PBE0 predicts that a Lu-for-Hf substitution paired with a Sc-for-Hf substitution in m-HfO$_2$ (remark: the host may rearrange around Lu_Hf–Sc_Hf(+2); the host may rearrange around Sc_Hf(+1)) has a binding energy for Lu$_{Hf}^{+}$ + Sc$_{Hf}^{+}$ → (Lu$_{Hf}$–Sc$_{Hf}$)$^{2+}$ (positive = bound) of 0.91 eV.
HSE06 gives O on As's site next to Zn on Ga's site in zinc-blende GaAs in F-43m a binding energy for O$_{As}^{+}$ + Zn$_{Ga}^{-}$ → (O$_{As}$–Zn$_{Ga}$)$^{0}$ (positive = bound) of 0.78 eV.